Calculated properties

formula; system; method; remark; result
reaction RhCp(CO)2* → RhCp(CO)* + CO* on Rh(211) precovered with 1.7 (Cp) per nm²; surface cell area 1.78 nm²; rev-vdW-DF2; "this method missed its lab check on clean surfaces' barriers; the layer rearranges into a higher form than its reference, and a lower one may exist; the search may have missed a lower arrangement of the layer"; "Ea,app (from the gas-phase reactant) -3.95 eV; change in apparent activation energy relative to the clean surface, both measured from the gas phase 0.67 eV"
dissociation of adsorbed RuF5 into adsorbed RuF4 and F on Al-precovered Ru(0001) (13.8 Al atoms per nm²); surface cell area 1.02 nm²; rev-vdW-DF2; "this method missed its lab check on clean surfaces' barriers; further bonds break past the saddle"; "Ea,app (from the gas-phase reactant) -6.75 eV; change in apparent activation energy relative to the clean surface, both measured from the gas phase -2.61 eV"
the reaction NH3* → NH2* + H* on Ir(111) precovered with 1.9 hfac per nm²; 1.61 nm² cell, hfac: hexafluoroacetylacetonate; r2SCAN+rVV10//rev-vdW-DF2; "the same calculation in rev-vdW-DF2 missed its lab check on clean surfaces' barriers; any barrier to entering the layer is left out"; Ea,app (from the gas-phase reactant) -0.02 eV
bond cleavage in CH3CH2OH* to yield CH3CHOH* and H* on Mo(110) with an acetylacetonate adlayer of 2.3 ligands nm⁻²; 1.75 nm² cell, acac: acetylacetonate; r2SCAN+rVV10//rev-vdW-DF2; "the same calculation in rev-vdW-DF2 missed its lab check on clean surfaces' barriers; the layer has a lower arrangement that the search missed; any barrier to entering the layer is left out"; Ea,app (from the gas-phase reactant) -0.08 eV